DFT results

Q: What does rev-vdW-DF2 give for the formation of atomic boron and hexafluoroacetylacetonate from BOC(CF3)(CHC(CF3)(O)) on Ir(211) (all species adsorbed) (hfac: hexafluoroacetylacetonate)?
A: The r(B···O) of the scissile bond in the transition structure is 2.14 Å, the magnitude of the TS imaginary frequency with the slab atoms held fixed is 136 cm-1, the net QTAIM charge on the adsorbate in the transition state is -0.78 e and the zero-point energy correction to the forward activation energy is -0.06 eV.

Q: What does HSE06 on r²SCAN geometries give for an O atom (bonded to 1 In, 1 Ga and 2 Zn; 3.51 Å from the defect) at interstitial H (charge +1; as a hydroxyl; nearest metals Zn at 2.4 Å, In at 2.6 Å, Zn at 2.6 Å, Ga at 2.7 Å and In at 2.8 Å) in In-Ga-Zn oxide (amorphous, 2:1:1 metal atomic ratio) (remark: such values missed their lab check; a learned potential made the glass; includes a lasting rearrangement of the glass)?
A: The C_Q (e²qQ/h) of ¹⁷O is 4.74 MHz.

Task: estimate the r²SCAN+rVV10 result for the reaction [S]* + Mo(MeCp)(CO)2(NO) → [S]Mo(MeCp)(CO)(NO)* + CO (Mo(MeCp)(CO)2(NO) = dicarbonyl(methylcyclopentadienyl)(nitrosyl)molybdenum) at a full inhibitor layer of butanethiol (bound by BuSH → C4H9* + S* + ½ H2; 2.7 per nm²) on bare W(110) slab (1.48 nm² cell) (remark: not checked against measurements).
Answer: transition-state energy referenced to the reactants at infinite separation 0.91 eV, surface reaction barrier starting from the adsorbed state 1.71 eV, ΔE_r for forming the adsorbed products from the non-interacting reactants -1.31 eV and overall reaction energy, separated reactants to separated products 0.87 eV

Q: What does DFT-PBEsol give for perovskite SrTiO3 ((111) film at +3% biaxial strain, space group Cc, pseudocubic axes a ≤ b ≤ c) (remark: the same calculation in PBEsol on the r2SCAN+rVV10 structure missed its lab check)?
A: The optical dielectric constant along the a axis is 5.63, the electronic dielectric constant ε_∞ along b is 5.76 and the high-frequency dielectric constant along c is 5.78.

Q: What does DFT-HSE06 give for C on N's site next to Li on Al's site in wurtzite AlN in P63mc (in its lowest form at each charge) (remark: not checked against measurements)?
A: The shift of the defect formation energy on -1.5% hydrostatic volume change, q = -2, Fermi level pinned at the valence band maximum is 149 meV, the shift of the defect formation energy on +1.5% hydrostatic volume change, q = -2, Fermi level pinned at the valence band maximum is -156 meV, the strain-induced shift in formation energy under -2% in-plane biaxial strain on (001), q = -2, E_F = E_VBM is 799 meV, the strain-induced shift in formation energy under +2% in-plane biaxial strain on (001), q = -2, E_F = E_VBM is -870 meV, the strain-induced shift in formation energy for charge state q = -2 with E_F at the valence band maximum, uniaxial stress along [100], ε = -1% is 153 meV and the strain-induced shift in formation energy for charge state q = -2 with E_F at the valence band maximum, uniaxial stress along [100], ε = +1% is -158 meV.

Task: estimate the DFT (LDA) result for P21/c Hf0.5Zr0.5O2 with 9.38% of the cations replaced by Mn, charge-balanced by O vacancies at 4.69% site concentration (stress-free, one quasi-random Zr15Hf14Mn3O61 cell) (remark: not checked against measurements).
Answer: tr(ε_∞)/3 5.23

Q: What does DFT-r2SCAN give for ZrO2 (polar orthorhombic Pca2₁) doped with Y on 6.25% of the cation sublattice and charge-balanced by vacancies on 1.56% of O sites ((001) film at -3% biaxial strain, one quasi-random Zr30Y2O63 cell, uniform polarization reversal through the tetragonal structure) (remark: not checked against measurements)?
A: The barrier height for polarization switching is 34.9 meV per formula unit, the energy of the switched state relative to the initial state, with the dopant sites unchanged is 17.8 meV per formula unit and the P_sp (half the switching charge along c) is 55.5 μC/cm².

Q: What does HSE06 on r²SCAN geometries give for an O atom (bonded to 1 In, 1 Ga and 2 Zn; 3.39 Å from the defect) at an O vacancy (charge +2; the missing O was bonded to 2 Ga and 1 Zn; nearest metals Ga at 2.3 Å, Zn at 2.6 Å, Ga at 3.0 Å, Ga at 3.4 Å and Zn at 3.4 Å) in a-InGaZnO4 (remark: such values missed their lab check; a learned potential made the glass)?
A: The C_Q (e²qQ/h) of ¹⁷O is 2.08 MHz.

Task: estimate the DFT-HSE06 result for Zn on Si's site in α-quartz SiO2 in P3221 (charge -1, spin 1/2, about C2 symmetry, nucleus: O with 2 Si at 1.61 to 1.63 Å, 2.56 Å from the atom with the most spin, mean of 2 alike).
Answer: ¹⁷O A-tensor eigenvalue of smallest magnitude 1.60 MHz, ¹⁷O HFC principal value A_ii (second largest in magnitude) 1.67 MHz, largest-magnitude principal value of the ¹⁷O hyperfine tensor -2.60 MHz and core-polarization contribution to the ¹⁷O isotropic hyperfine coupling constant 1.06 MHz

Q: What does ωB97M-V/SMD//B3LYP-D4 give for the silicon nitride cluster model Si(NH2)2(OH)-NHSiH3 in the second intermediate state of its Si–N bond-breaking reaction with aqueous OH⁻ (3 further explicit waters, etchant at 1 mol/L, associative path; at this point: adduct)?
A: The Wiberg bond index of the Si–N bond to the leaving group is 0.37, the q_IAO(central Si) is 1.76 e and the IAO charge q(N) of the leaving atom is -0.95 e.

Q: What does ωB97M-V/SMD//B3LYP-D4 give for the aqueous cleavage of the Si-O bond of Si(CH=CH2)(OH)2-OSiH3 (a cluster model of a low-k film or a silane's monolayer) by acid hydrolysis with H3O⁺ (3 further explicit waters, etchant at 1 mol/L, associative path) (remark: this method missed its lab check; a structure keeps a stray imaginary mode; probably too high, as the hydronium must stay beside the bond)?
A: The gas-phase electronic contribution to ΔG‡ at 25 °C is -24.8 kJ/mol, the continuum solvation correction ΔΔG_solv to the free-energy barrier at 25 °C is 48.8 kJ/mol, the ZPE correction to the activation free energy at 25 °C is 5.0 kJ/mol, the thermal contribution to the activation enthalpy (excluding zero-point energy) at 25 °C is -5.0 kJ/mol and the −TΔS‡ at 25 °C is 64.2 kJ/mol.

Task: estimate the PBEsol ΔSCF on HSE06 geometries result for an Al atom (bonded to 5 O at 1.83 to 1.95 Å; 1.6 Å from the defect's centre; 0.1 Å into the amorphous ZrO2 from the interface) at an O vacancy (charge +2; 1.7 Å into the amorphous ZrO2 from the interface) in a stack of non-crystalline ZrO2 layer over a non-crystalline Al2O3 underlayer (remark: atoms' shifts narrowly missed their lab check; one small model of the interface; includes a wider rearrangement of the stack; the frozen core made Al's shifts 12% off in test molecules; includes this model's interface dipole).
Answer: Al 2p BE shift (reference: mean peak position inside the amorphous Al2O3, defect absent) 0.66 eV, ΔE_init(Al 2p) relative to the mean binding energy inside defect-free a-Al2O3 0.97 eV and screening contribution to the Al 2p binding-energy shift with respect to the average inside the a-Al2O3 without the defect -0.31 eV

Q: What does DFT-r2SCAN give for grain boundary diffusion of Ga along the Σ7 (321)[-111] symmetric tilt boundary in fcc Al (remark: this method missed its lab check)?
A: The energy change on segregation from the lowest-energy site in bulk Al (negative if energetically favourable) is -0.29 eV.

Task: estimate the DFT-HSE06 result for missing O atom near the interface of amorphous Al2O3 with amorphous SiO2 (1.2 Å into the amorphous Al2O3 from interface 1, at a site bonded to 3 Al) (remark: one site in one model).
Answer: total spin magnetic moment (q = +1) 1 μB, d(Al–Al), shortest across the vacancy in the +1 charge state 2.97 Å and peak single-atom spin from Hirshfeld population analysis, on Al, in the +1 charge state 0.27 μB

Task: estimate the B2GP-PLYP-D3(BJ)//ωB97X-D3(BJ) result for the BF + O⁻ channel of DEA to gaseous BOF (remark: not checked against measurements).
Answer: 0 K thermochemical threshold energy 6.08 eV

Q: What does DFT-r2SCAN give for Ni_i in boron nitride (BN) in #216 (charge +2, 2 unpaired electrons) (remark: rough, as a distortion around the defect is nearly unstable)?
A: The longitudinal force constant Φ_L(Ni–B) for the 4 B atoms nearest to Ni is 19.2 eV/Å² and the longitudinal force constant Φ_L(Ni–N) for the 6 N atoms nearest to Ni is 13.7 eV/Å².